Task: estimate the r2SCAN+rVV10 result for the (11-20) surface of NbSiC2 (R3m) (6.4 Å film) (remark: doubtful: it includes the strain energy of another functional's geometry).
Answer: surface energy 2.0 J/m²